crystal & system & functional & result \\
\hline
second transition state in the aqueous oxidation of the Si-Si bond of SiH(SiH3)F-SiH3 (a cluster model of silicon) by peracetic acid with HF & 3 further explicit waters, etchant at 1 mol/L, its parts already together, multistep oxidation; at this point: Si-O forms, Si-Si breaks, O-O breaks and 3 H transfers & ωB97M-V/SMD//B3LYP-D4 & Si-Si Wiberg bond order (bond to the leaving group) 0.72; IAO partial charge of the central Si 0.88 e; q$_{IAO}$(leaving Si) 0.37 e \\
transition state in the aqueous cleavage of the Si-Si bond of SiH(SiH3)2-SiH3 (a cluster model of silicon) by water & 4 further explicit waters, in pure water, direct path with no adduct; at this point: Si-O forms, Si-Si breaks and H transfer & ωB97M-V/SMD//B3LYP-D4 & Si-Si Wiberg bond order (bond to the leaving group) 0.30; IAO partial charge of the central Si 0.54 e; q$_{IAO}$(leaving Si) -0.16 e; Wiberg index of the developing Si···O bond 0.63 \\
Si(OH)$_3$-Si(SiH$_3$)$_3$ + HO$_2$⁻ intermediate of aqueous Si-Si bond oxidation (cluster model of silicon) & 3 further explicit waters, etchant at 1 mol/L, multistep oxidation; at this point: adduct & ωB97M-V/SMD//B3LYP-D4 & Si-Si Wiberg bond order (bond to the leaving group) 0.75; IAO partial charge of the central Si 1.58 e; q$_{IAO}$(leaving Si) -0.27 e \\
second transition state in the aqueous oxidation of the Si-Si bond of SiH2-SiH2 in the ring SiH2(SiH2)4 (a cluster model of amorphous silicon) by H2O2 & 3 further explicit waters, etchant at 1 mol/L, multistep oxidation; at this point: Si-O forms, Si-Si breaks, O-O breaks and H transfer & ωB97M-V/SMD//B3LYP-D4 & Si-Si Wiberg bond order (bond to the leaving group) 0.73; IAO partial charge of the central Si 0.52 e; q$_{IAO}$(leaving Si) 0.18 e \\